formula & space group & system & method & surface energy [J/m^2] \\
\hline
ZnPt$_2$Nb (1 0 1) & P4/mmm & terminated by half a layer of Zn over Pt & r²SCAN & 2.14 \\